Simulation summary

Crystal, System, Method, Length of the newly formed Si-Si bond in the product [Å]
Si(111) with each top-layer Si atom bearing one H, "reaction Si-H* + SiMe3(NMe2) → Si-SiMe3* + HNMe2 (ligand exchange on a hydrogen-ended surface), 1.15 nm² surface cell", r2SCAN+rVV10, 2.39